First-principles data

A 2D sheet of NbWTe₃Se was studied in PBE (remark: doubtful: it includes the strain energy of another functional's geometry), where its E$_{mix}$ (reference: NbWSe$_4$ and NbWTe$_4$ sheets of the same type) equals 15.91 meV/atom.